When Cu3Fe2MgO8 [R-3m, No. 166] is calculated with r²SCAN+U+rVV10, the largest atomic magnetic moment is 3.70 μ_B, the Js is 0.41 T, the absolute spin polarisation at the Fermi level is 100 % and the ferromagnetic stabilization energy relative to the lowest competing magnetic order is -193 meV per magnetic atom.
When In2Mn2O7 [Fd-3m, No. 227] is calculated with r²SCAN+U, the largest atomic magnetic moment is 2.68 μ_B, the Js is 0.61 T and the ferromagnetic stabilization energy relative to the lowest competing magnetic order is 13 meV per magnetic atom.
We ran r²SCAN+rVV10 on Cs8Cu16PdSe32V7 [P1, No. 1] (remark: the magnetic order is undecided) and found that its largest atomic magnetic moment is 0.21 μ_B and its Js is 0.01 T.
We ran r2SCAN on UCuSb2 [P21/m] (remark: the magnetic order is undecided) and found that its largest atomic magnetic moment is 2.56 μ_B, its Js is 0.33 T and its absolute spin polarisation at the Fermi level is 69 %.